crystal & system & method & remark & H-F distance (bond that the reaction forms) [Å] & H-F Mayer bond order (bond that the reaction forms) \\
\hline
WO(OH)3F···H2O precursor complex on the gas-phase protolysis pathway to WO(OH)4 + HF & singlet & ωB97X-D3(BJ) & - & 2.68 & 0.00 \\
ReF6···N2H4 precursor complex on the gas-phase protolysis pathway to Re(NH2NH)F5 + HF & doublet & ωB97X-D3(BJ) & spin-contaminated & 2.16 & 0.00 \\
transition state for conversion of PtF6 and CH3SH into Pt(CH3S)F5 and HF by homogeneous vapor-phase protonolysis & triplet path, step 2 of 2 & ωB97X-D3(BJ) & - & 0.99 & 0.78 \\
transition state for conversion of RhF6 and CH3CH2OH into Rh(CH3CH2O)F5 and HF by homogeneous vapor-phase protonolysis & doublet path, step 1 of 2 & ωB97X-D3(BJ) & spin-contaminated & 1.88 & 0.06 \\